DFT results

DFT (PBEsol) run on (0001) Ta1 Zn3 surface (P6_3/mmc), d_slab = 6.7 Å finished: γ_surf = 2.03 J/m2
DFT (PBEsol) run on Al1 Hf1 In1 Ti1 (P4mm), Nb at the Hf position (Nb_Hf), 1 in every 8 substituted finished: ΔE_sub = 0.18 eV
r2SCAN meta-GGA run on (001) Au1 Cu2 Pd2 surface (C2/m), d_slab = 4.3 Å finished: γ_surf = 1.78 J/m2
DFT (PBEsol) run on Ag3 S8 Ti3 (R-3m) finished: cell volume per atom = 19.3 Å³ per atom
DFT (PBEsol) run on L12 NbRh3, Ta at the Rh position (Ta_Rh), 3.7% Ta-doped finished: DOS near E_F (about ±0.4 eV) = 0.633 states/eV per atom
MACE-MPA-0 (machine-learned potential) run on Ge1 Ni2 P1 Y1 (I4mm), As at the Ge position (As_Ge), 1 in every 5 substituted finished: ΔE_sub = -0.16 eV
r2SCAN meta-GGA run on RbLiHgF6 (P312), (11-20) surface, 10.8 Å film finished: conduction band minimum below the vacuum level = 7.97 eV
DFT (PBEsol) run on Al1 Mn6 Sn5 Zr1 (P-6m2), Sb at the Sn position (Sb_Sn) (site 2 of 4), 20% Sb-doped finished: total spin moment per cell = 12.53 μB, max. atomic spin moment m_s = 2.237 μB